Calculated properties

We ran r2SCAN+U shifted to the HSE06 gap on K2Ni2CoO6 in C2/m and found that its refractive index in the long-wavelength limit is 2.28, its high-frequency dielectric constant is 5.22, its RI at 589 nm is 2.52, its double refraction at long wavelengths is 0.554, its birefringence at a wavelength of 589 nm is 0.799 and its photon energy at which the direct absorption coefficient reaches 1 μm⁻¹ is 2.25 eV.

We ran r2SCAN shifted to the HSE06 gap on orthorhombic silver niobium oxide (Ag3NbO4) in #31 and found that its refractive index in the long-wavelength limit is 2.11, its high-frequency dielectric constant is 4.44, its RI at 589 nm is 2.18, its double refraction at long wavelengths is 0.028, its birefringence at a wavelength of 589 nm is 0.030 and its photon energy at which the direct absorption coefficient reaches 1 μm⁻¹ is 3.36 eV.